Calculated properties

Task: estimate the r2SCAN+rVV10 result for Ir (111)/MgTa<sub>2</sub>O<sub>6</sub> (101).
Answer: smallest cross-interface atomic separation 2.07 Å and interface dipole potential step ΔV 1.14 eV

Task: estimate the r2SCAN+rVV10 result for ZrW<sub>2</sub> (111)/HgCdTe<sub>2</sub> (001) [zincblende (100)].
Answer: smallest cross-interface atomic separation 2.71 Å and interface dipole potential step ΔV -0.75 eV

Task: estimate the r2SCAN+rVV10 result for Ta<sub>2</sub>B (001)/orthorhombic CsPbBr<sub>3</sub> (010).
Answer: smallest cross-interface atomic separation 2.66 Å and interface dipole potential step ΔV 0.12 eV

Task: estimate the r2SCAN+rVV10 result for NiBr<sub>2</sub> (0001)/FeSi (100).
Answer: smallest cross-interface atomic separation 2.59 Å